First-principles data

At the EAM (force field) level, Ag3 Co4 Ni1 (R-3m, no. 166) shows a Hill-averaged shear modulus GH of 48.96 GPa, an E_Hill of 132.6 GPa, a C11 of 232.8 GPa, a C12 of 117.9 GPa, a C13 of 103.9 GPa and a C33 of 249.2 GPa.

At the HSE06 level, Mg1 S6 Zn5 (C222, no. 21) (lattice parameters set to MgCd5S6 values) shows a calculated band-gap energy of 2.62 eV.

At the HSE06 level, H6 Pd1 Sr1 (R-3m, no. 166) shows a volume of 10.4 Å3/atom.

According to LDA, Ga1 Re5 (Cmmm, no. 65) has a calculated band-gap energy of 0.00 eV.

According to r2SCAN+rVV10, ZrW2PtS8 (P3m1) has a density of electronic states g(E) within roughly 0.4 eV on either side of the Fermi level of 0.259 states/eV per atom.

According to r2SCAN, Nb1 Ni7 (P-6m2, no. 187) has an enthalpy of formation of -0.06 eV atom⁻¹.

At the r2SCAN level, Al1 Mo5 Si4 (P4/mmm, no. 123) shows a volumetric mass density of 7.231 g/cc, an average nearest-neighbour interatomic distance of 2.624 Å, a cell length a of 2.991 Å, a c-axis lattice parameter of 15.89 Å and an average distance from the Si site to its first coordination shell of 2.736 Å.

At the PBEsol level, Cu2 Lu1 O4 (I41/a, no. 88) (-1% uniaxial deformation along [001]) shows a density of electronic states g(E) within roughly 0.4 eV on either side of the Fermi level of 0.399 states/eV per atom, a DOS spin polarization near EF of 27.37 %, a highest spin moment of any atom of 0.230 μB, an E(ε) − E(0) of 1.067 meV/atom and a σ (uniaxial, tension positive) of -3.182 GPa.

At the MACE-MPA-0 (machine-learned potential) level, Ag2 Co1 Ni2 Rh1 (Cm, no. 8) shows a Hill-averaged shear modulus GH of 49.22 GPa, an E_Hill of 132.2 GPa, a polycrystalline Poisson's ratio ν (Hill average) of 0.343, a speed of sound (longitudinal, polycrystalline) of 4.582 km/s, a polycrystalline shear wave velocity of 2.239 km/s and a Debye characteristic temperature from elastic data of 311.0 K.

At the HSE06+D3 level, C20H20S2 (P-1) shows a first-shell C bond distance (max.) of 1.500 Å.

According to PET-OMat-S (machine-learned potential), Rh4Co5 (I4/mmm) has a compression modulus of 100 GPa.

According to r2SCAN, chrome carbide (Cr3C2) (P4/mbm, no. 127) (under biaxial strain of +1.5% in the (110) plane, other dimensions fixed) has a density of electronic states g(E) within roughly 0.2 eV on either side of the Fermi level of 0.912 states/eV per atom, an E(ε) − E(0) of 8.941 meV/atom and a mean in-plane normal stress in the tension-positive convention of 11.02 GPa.

According to LDA, ordered Mg0.4Cd0.4Zn0.2S (Cm, no. 8) (remark: doubtful: it includes the strain energy of another functional's geometry) has an enthalpy of formation of -1.12 eV atom⁻¹.

At the WC level, ordered In0.5Ga0.5P0.75As0.25 (Pm, no. 6) (remark: doubtful: it includes the strain energy of another functional's geometry) shows an enthalpy of formation of -0.25 eV atom⁻¹.

At the HISS level, Ru2Co3PtAl6 (P4/mmm) (remark: doubtful) shows a volume of 13.1 Å3/atom.

At the OFR2 level, Ba2 Cu1 Pt1 (P21/m, no. 11) shows a calculated band-gap energy of 0.00 eV.

According to LDA, As2 Si2 Ta1 V1 (P4mm, no. 99) (biaxial ε∥ = +3.6%, (110) plane) has a volume of 15.5 Å3/atom.

At the r2SCAN level, NaLiPb2Cl6 (R3) shows a compression modulus of 22 GPa.

At the PET-OMAD-S (machine-learned potential) level, La5ZnPb3 (P63/mcm) shows a volume of 30.7 Å3/atom.

At the r2SCAN level, h-zirconium ruthenium phosphide (biaxial ε∥ = -0.5%, (11-20) plane) shows a volume of 15.1 Å3/atom.

At the mBEEF level, HfZrSbAs (P-3m1) shows an enthalpy of formation of -0.96 eV atom⁻¹.

At the LDA level, Au2InSb2 (P63/mmc) (remark: doubtful) shows a density of electronic states g(E) within roughly 0.2 eV on either side of the Fermi level of 0.363 states/eV per atom.

According to SOGGA, Ni4 Sb1 Zr1 (F-43m, no. 216) (under biaxial strain of +2.4% in the (001) plane, other dimensions fixed) has a density of electronic states g(E) within roughly 0.2 eV on either side of the Fermi level of 0.643 states/eV per atom, a DOS spin polarization near EF of -37.50 % and a highest spin moment of any atom of 0.259 μB.

According to optPBE-vdW, Ca1 Cl4 Pd1 (I4/mcm, no. 140) has an enthalpy of formation of -1.62 eV atom⁻¹.